First-principles data

| Crystal | Space group | System | Functional | Result |
|---|---|---|---|---|
| rhombohedral silver metaphosphate | R3m, rhombohedral | - | GW (G0W0 from PBE) | calculated direct band gap 3.832 eV |
| cubic Ag7 Li1 | Fm-3m, cubic | -0.8% uniaxial deformation along [110] | GFN1-xTB (tight binding) | E_strain 0.195 meV atom⁻¹; uniaxial tensile stress (negative in compression) -0.502 GPa |
| monoclinic Co1 Pd1 | C2/m, monoclinic | - | PET-OMat-S (machine-learned potential) | average volume per atom 13.3 Å^3/atom |
| monoclinic ordered WS0.25Se1.75 | Pm, monoclinic | +1.2% shear, axes [010] and [001] | HSE06@PBE | calculated direct band gap 1.544 eV |